Calculated properties

According to LDA+SOC, trigonal Ge₂SbGaTe₅ (space group P3m1) ((0001) plane strained biaxially by +3%, remaining dimensions unchanged) (remark: doubtful) has an electronic density of states near the Fermi level (within about 0.2 eV) of 0.312 states/eV per atom.

At the GGA-PBE level, rhombohedral Sn₂Au₃Pd₃ (space group R3̄m) (at the lattice parameters of Co₃Au₃Sn₂) (remark: doubtful: it relaxed to a cell whose proportions differ from the given one's by over 8%) shows an electronic density of states near the Fermi level (within about 0.2 eV) of 0.328 states/eV per atom.

According to GGA-PBEsol, trigonal CoRh (space group P3m1) ((0001) in-plane biaxial strain of -2.4%) has a magnetization M of 0.8 μB per atom.

According to r2SCAN meta-GGA, Li4HfCO6 (space group C2) (at 16 GPa) (remark: doubtful) has a calculated Eg (direct) of 5.026 eV.

According to GGA-PBEsol, monoclinic In₃Al₅P₂As₂Sb₄ (space group Cm) ((010) in-plane biaxial strain of +0.8%) has an a of 14.10 Å, a lattice constant b of 8.370 Å, a unit-cell parameter c of 10.21 Å, a crystallographic density Dx of 4.481 g/cm3, a mean nearest-neighbour distance of 2.526 Å and a minimum distance from In to its nearest neighbors of 2.560 Å.

According to HSE06@PBE, cubic ordered Cd₀.₇₅Zn₀.₂₅S (space group P4̄3m) ((001) in-plane biaxial strain of -1%) has a calculated Eg (direct) of 2.312 eV.

According to r2SCAN meta-GGA, Cr7HgO12 (space group R-3) has a magnetization M of 1.0 μB per atom.

At the GGA-PBE level, infinite-layer FeSrO₂ (NSP calculation) (remark: doubtful) shows an energy relative to the ferromagnetically initialized state of 737.4 meV per Fe atom.

At the GGA-PBE level, a two-dimensional crystal of ordered MoS₀.₅Se₁.₅ (uniaxially strained in-plane by +2%, normal to a shortest lattice vector, remaining dimensions unchanged) (remark: doubtful) shows a CBM depth below vacuum of 4.0 eV.

At the rSCAN level, LuTaO4 (space group P-4m2) (remark: doubtful: it includes the strain energy of another functional's geometry) shows a ΔEf of -3.5 eV atom⁻¹.

At the PET-OMat-S (machine-learned potential) level, GaP ((001) in-plane biaxial strain of -1%) shows a lowest zone-center optical phonon frequency (negative if imaginary) of 350.1 cm⁻¹.

At the GGA-PBE level, tetragonal PtCo₂RuSi₈ (space group P4/mmm) shows a crystallographic density Dx of 6.222 g/cm3, a mean nearest-neighbour distance of 2.347 Å, an a of 3.817 Å, a unit-cell parameter c of 11.70 Å and an avg. NN distance at the Pt site (8 neighbors) of 2.521 Å.